First-principles data

- AgCuIn2Te4 (I-42m), holes: HSE06 with spin–orbit coupling Seebeck coefficient at 300 K (doping 1e+18 per cm³) 428 μV/K, Seebeck coefficient at 300 K (doping 1e+19 per cm³) 240 μV/K, Seebeck coefficient at 300 K (doping 1e+20 per cm³) 91 μV/K, Seebeck coefficient at 300 K (doping 1e+21 per cm³) 27 μV/K
- Ag2CdSnTe3S (Cm), electrons in the conduction band: HSE06 with spin–orbit coupling Seebeck coefficient at 300 K (doping 1e+18 per cm³) -213 μV/K, Seebeck coefficient at 300 K (doping 1e+19 per cm³) -75 μV/K, Seebeck coefficient at 300 K (doping 1e+20 per cm³) -44 μV/K
- Sc2Zr8O19 (P-4m2), electrons in the conduction band: HSE06 with spin–orbit coupling Seebeck coefficient at 300 K (doping 1e+18 per cm³) -459 μV/K, Seebeck coefficient at 300 K (doping 1e+19 per cm³) -261 μV/K, Seebeck coefficient at 300 K (doping 1e+20 per cm³) -76 μV/K
- tribarium tungstate (Ba3WO6) (C2/m), holes: r2SCAN with spin–orbit coupling Seebeck coefficient at 300 K (doping 1e+18 per cm³) 584 μV/K, Seebeck coefficient at 300 K (doping 1e+19 per cm³) 387 μV/K, Seebeck coefficient at 300 K (doping 1e+20 per cm³) 199 μV/K, Seebeck coefficient at 300 K (doping 1e+21 per cm³) 78 μV/K